According to SevenNet-l3i5 (machine-learned potential), BiLi5 in R32 has an elastic constant C44 of 7.64 GPa.
At the PBEsol level, a (11-20) slab of ZnHgSe2 in P3m1 (4.1 Å thick) shows an ionization energy of 5.80 eV.
According to PET-MAD-S 1.6 (machine-learned potential), AlRu2Nb in P4/mmm has an elastic constant C44 of 90.32 GPa.
At the PBE level, a sheet of 1T-HfS2 in P-3m1 (3-layer slab) shows an ionization energy of 6.35 eV.
According to r2SCAN, neutral V(S) in rock-salt MgS (54-atom host supercell) has a mean outward shift of the defect site's first shell of neighbours of -0.070 Å and a largest shift of a host atom of 0.070 Å.
According to PBE, HfTiGeSi3 in C2 (remark: doubtful: it includes the strain energy of another functional's geometry) has an energy of formation of -0.48 eV/atom.
According to PBE, neutral V(Ge) (site 4 of 4) in Ge4Si in P-1 (supercell of 30 atoms, under germanium-rich conditions) (remark: doubtful) has a defect formation energy of 2.41 eV.
At the r2SCAN level, the (010) surface of Mg2CdZn2Te5 in Imm2 (4.4 Å film) shows a surface energy of 0.28 J/m2.
At the PBEsol level, a (11-20) slab of W2Ti in P-3m1 (8.9 Å thick) shows a density of states within about 0.2 eV of the Fermi level of 1.065 states/eV per atom.
At the PBEsol level, a (10-11) slab of Rb2O in R-3m (18.2 Å thick) (remark: doubtful: it includes the strain energy of another functional's geometry) shows a surface energy of 0.20 J/m2.
At the PBE level, Sn(In) (next to 4 P) in In2Ga2P3Bi in Cm (25% Sn doping) shows a density of states within about 0.4 eV of the Fermi level of 0.205 states/eV per atom.
At the RPBE level, a (11-20) slab of NbZrBSi in R3m (6.8 Å thick) shows a density of states within about 0.2 eV of the Fermi level of 0.763 states/eV per atom.
At the LDA level, a (11-20) slab of Al3GaP3As in R3m (7.8 Å thick) shows an ionization energy of 5.72 eV.
According to PBE, a (11-20) slab of MoP in P-6m2 (9.7 Å thick) has a surface energy of 2.38 J/m2.
According to LDA, Ga3BP4 in P-43m (remark: doubtful) has a mean electron mass of 0.29 m_e.
At the LDA level, the (11-20) surface of WMoN2 in P3m1 (4.4 Å film) shows a work function of 3.76 eV.